Formula, Space group, Case, Functional, Result
β-gallium(III) oxide, "C2/m, No. 12", "Ca–vacancy defect pair (Ca_Ga–Va_Ga), charge -1, spin 1/2, on the Ga site with 4 O at a mean 1.84 Å and the Ga site with 6 O at a mean 2.00 Å, about C1 symmetry, nucleus: Ca with 7 O at 2.16 to 2.83 Å, part of the defect, 2.37 Å from the atom with the most spin", hybrid DFT (HSE06), ⁴³Ca quadrupolar coupling constant CQ -4.70 MHz; η 0.53; atomic spin population (Voronoi partitioning) 0.001 electrons; s contribution to the site's PAW-sphere spin magnetisation -0.001 electrons
gallium(III) nitride, -, "Ca–Ge defect pair (Ca_Ga–Ge_Ga), charge +1, spin 1/2, about C1 symmetry, nucleus: Ca with 4 N at 2.19 to 2.27 Å, part of the defect, 2.25 Å from the atom with the most spin", DD-PBE0 on HSE06 geometries, ⁴³Ca quadrupolar coupling constant CQ -2.80 MHz; atomic spin population (Voronoi partitioning) 0.041 electrons